Q: What does r2SCAN give for Ti4Ru3Pt in Pmmm, no. 47?
A: The interband ε_2 averaged over 800–2500 nm is 31.

Q: What does r2SCAN give for NbAs in Pnma?
A: The interband ε_2 averaged over 800–2500 nm is 26.

Q: What does r2SCAN give for LaHf2CuP4 in Cmcm, no. 63?
A: The interband ε_2 averaged over 800–2500 nm is 12.

Q: What does r²SCAN+rVV10 give for Ba2RhCu in P6_3/mmc, no. 194?
A: The interband ε_2 averaged over 800–2500 nm is 24.

Q: What does r2SCAN give for Ti2Mo2Rh in I4/mmm, no. 139?
A: The interband ε_2 averaged over 800–2500 nm is 50.

Q: What does r2SCAN give for Ti2Pt3Zn2 in R-3m, no. 166?
A: The interband ε_2 averaged over 800–2500 nm is 36.

Task: estimate the r2SCAN result for YIrGa2 in Cmcm, no. 63.
Answer: interband ε_2 averaged over 800–2500 nm 25

Task: estimate the r²SCAN+rVV10 result for CaHfSb2 in R-3m.
Answer: interband ε_2 averaged over 800–2500 nm 14

Q: What does r2SCAN give for Zr4RuIr3 in I4/mmm, no. 139?
A: The interband ε_2 averaged over 800–2500 nm is 44.

Task: estimate the r2SCAN result for Hf2Rh5Al in Pbam, no. 55.
Answer: interband ε_2 averaged over 800–2500 nm 31

Q: What does r2SCAN give for Fe4Ir in I4/m, no. 87?
A: The interband ε_2 averaged over 800–2500 nm is 42.

Q: What does r²SCAN+rVV10 give for Sr2Sc2Bi2S in I4/mmm, no. 139?
A: The interband ε_2 averaged over 800–2500 nm is 8.2.

Task: estimate the r2SCAN result for Ce2NiN2 in I4/mmm.
Answer: interband ε_2 averaged over 800–2500 nm 20

Task: estimate the r2SCAN result for ScHfRuCu in P4mm, no. 99.
Answer: interband ε_2 averaged over 800–2500 nm 17

Task: estimate the r2SCAN result for Zr2Se3 in C2/c.
Answer: interband ε_2 averaged over 800–2500 nm 14

Q: What does r2SCAN give for Ba2Pt6GaSi in R-3m, no. 166?
A: The interband ε_2 averaged over 800–2500 nm is 27.